Simulation summary

Formula, Symmetry, Case, Method, Remark, Result
monoclinic IGZO, #10, "defect pair of magnesium at the zinc position and a missing indium atom, with an ordered cation distribution, In sublattice site surrounded by 6 O at 2.19 Å on average, net spin moment 2 μB when the charge is -1 and 1 μB when it is -2", HISS + one-dimensional multiphonon theory with HSE06 coupling, "the same atoms are lower as another defect; such values missed their lab check badly, and real capture can be far faster", "electron trapping cross-section at 300 K, direct multiphonon mechanism, trap charge -1 before capture 8.5e-19 cm²"
β-Si3N4, P63/m, "O on N's site next to a vacancy of N, on the N site with 3 Si neighbours at a mean 1.73 Å and the N site with 3 Si neighbours at a mean 1.74 Å, net spin 0 μB at charge -2 and 1 μB at charge -3", HSE06 + one-dimensional multiphonon theory, "the repulsion is overstated; such values missed their lab check badly, and real capture can be far faster", "electron trapping cross-section at 300 K, direct multiphonon mechanism, trap charge -2 before capture 4.4e-21 cm²; electron trapping cross-section at 150 K, direct multiphonon mechanism, trap charge -2 before capture 1.3e-22 cm²; electron trapping cross-section at 450 K, direct multiphonon mechanism, trap charge -2 before capture 2.3e-20 cm²; direct multiphonon rate coefficient for electron capture at T = 300 K into the defect with initial charge q = -2 6.1e-14 cm³/s; thermal activation energy of σ_n near 300 K, electron capture at q = -2 0.11 eV"
cubic boron nitride, #216, "boron self-interstitial, spin-polarized, total moment 0 μB at charge state +1 and 1 μB at charge state 0, not the lowest-energy structure but a metastable one at charge state +1", r2SCAN + one-dimensional multiphonon theory with HSE06 coupling, "the carrier changes its orbital on the way; one vibration describes it poorly; from an extrapolated curve; other routes probably dominate; near or past the s-wave limit, so it only shows fast capture; such values missed their lab check badly, and real capture can be far faster", "electron trapping cross-section at 300 K, direct multiphonon mechanism, trap charge +1 before capture 4.4e-13 cm²"
diamond cubic silicon, -, "defect pair of a selenium substitutional and a tellurium substitutional, total magnetic moment 1 μB for q = +1 and 0 μB for q = 0", HISS + one-dimensional multiphonon theory with HSE06 coupling, "depends on the cell's size; from an extrapolated curve; other routes probably dominate; such values missed their lab check badly, and real capture can be far faster", "electron trapping cross-section at 300 K, direct multiphonon mechanism, trap charge +1 before capture 4.4e-15 cm²"